Within r²SCAN, Pd4Au3Ag2Sn3 (P-3m1, no. 164) (under biaxial strain of +2.4% in the (11-20) plane, other dimensions fixed) is found to have a mean density of states in a window of roughly ±0.4 eV centred on E_F of 0.394 states/eV per atom, a strain-induced change in total energy of 13.88 meV per atom and an average in-plane stress (tensile positive) of 4.972 GPa.
Co7Ge4 (P-6m2) (+0.5% biaxial strain in the (0001) plane) was studied in LDA, where its mean density of states in a window of roughly ±0.4 eV centred on E_F equals 1.141 states/eV per atom, its spin polarization ratio near the Fermi energy equals -20.68 %, its maximum site-projected spin moment equals 0.755 Bohr magnetons, its strain-induced change in total energy equals 0.829 meV per atom and its average in-plane stress (tensile positive) equals 2.257 GPa.